When Cs2HfF6 (P-3m1) is calculated with r²SCAN+rVV10, the lowest optical vibration at Γ is 64 cm⁻¹ and the highest vibration at Γ, with the longitudinal shift is 586 cm⁻¹.